Crystal & Space group & Theory & Result \\
\hline
NiRhO(AsO$_4$) & C2/c, monoclinic & r²SCAN & density 5.59 g/cm³; energy above competing phases 46 meV/atom; cohesive energy 4.53 eV/atom \\
Mg5ZnAs4 & Pm & r2SCAN+rVV10 & volume 20 Å³ per atom \\
RbCo2As2 & I4/mmm & r²SCAN & volume 20 Å³ per atom \\
Ta$_4$V$_3$W$_6$Al$_3$ & Pmm2, orthorhombic & r²SCAN & volume 16 Å³ per atom \\
BaSrThO$_4$ & Cmc2$_1$, orthorhombic & HSE & computed band gap 4.5 eV \\
Gd$_2$ZnS$_4$ & Fd-3m, cubic & GGA-PBE & density 4.91 g/cm³; energy above competing phases 74 meV/atom; cohesive energy 4.62 eV/atom \\
rhodium triiodide & C2/m, monoclinic & r2SCAN+rVV10 & volume 33 Å³ per atom \\
Fe2TiGa & Fm-3m & r²SCAN & largest atomic moment 2.56 μB; magnetisation 0.81 T; size of the spin polarisation at Fermi level 67 % \\